Crystal & Space group & System & Functional & Remark & Result & measured \\
\hline
monoclinic ZrNbO$_4$ & C2/m & - & HSE06 & - & net magnetic moment μ 0.00 μB per atom & - \\
rhombohedral Fe$_3$(PO$_4$)(OH)$_6$·3H$_2$O & R3m & - & HSE06+D3 & the magnetic order is undecided & net magnetic moment μ 0.17 μB per atom & - \\
tetragonal La$_2$FeTiAsN$_3$(102) & P4/nmm & - & r2SCAN & - & surface energy per unit area 1.13 J/m^2 & - \\
cubic Nb$_6$NiCu(221) & Pm$\bar{3}$ & - & r2SCAN & - & surface energy per unit area 2.45 J/m^2 & - \\
tetragonal MgZnS$_2$ & I$\bar{4}$2d & - & r2SCAN & - & D$_{calc}$ 3.03 g/cm³; ΔE vs. competing phases 27 meV per atom; cohesive energy 3.58 eV/atom & - \\
Mg2NbN3 & I4/m & - & r2SCAN & - & high-frequency dielectric constant ε$_∞$ (r2SCAN) 4.59 & - \\
cubic AlN & Pm$\bar{3}$n & - & GW (G0W0@HSE06) & - & computed VBM–CBM gap 5.13 eV & AlN (phase not stated): band gap = 6.2 eV (298 K, second group's measurement, ±0.1 eV, optical absorption) \\
orthorhombic Ca$_5$Si$_2$ & Pbam & - & r2SCAN & - & largest local moment 0.06 Bohr magnetons; μ_0M_s 0.00 T; magnitude of the spin polarization at the Fermi level 0.00 %; E(lowest non-FM order) − E(FM) -18.2 meV per magnetic atom & - \\
trigonal GaSnSe$_2$(11$\bar{2}$2) & P3m1 & - & r2SCAN+rVV10 & may be polar & surface energy per unit area 0.52 J/m^2 & - \\
CrHfO5 & Pnna & - & r2SCAN+rVV10 & - & mean atomic volume 12.5 Å^3/atom & - \\
orthorhombic Ti$_4$MnGaAl$_2$ & Pmmm & - & r2SCAN & - & bulk modulus B 110 GPa & - \\
rock-salt AgBr & Fm-3m & (100) surface & r2SCAN & - & surface energy per unit area 0.19 J/m^2 & - \\